Calculated properties

Compound & Space group & System & Theory & Result \\
\hline
zinc-blende CdTe & F-43m & +3.6% uniaxial strain along [001] & rSCAN & energy relative to the unstrained structure 3.448 meV per atom; uniaxial stress σ (positive in tension) 0.953 GPa \\
Mg3P2 & Pn-3m & +0.75% biaxial strain in the (111) plane & PBE & energy relative to the unstrained structure 0.930 meV per atom; avg. in-plane stress (+ = tension) 0.903 GPa \\
ordered TiSnS3.5Se0.5 & #156 & +2.4% axial strain along [1-100] at fixed cross-section & LDA & energy relative to the unstrained structure 4.768 meV per atom; uniaxial stress σ (positive in tension) 3.100 GPa \\
WMoTe4 & - & sheet, +0.8% biaxial strain in its plane & Stillinger-Weber (force field) & energy relative to the unstrained structure 1.531 meV per atom; average in-plane stress (tensile positive) 0.816 N/m \\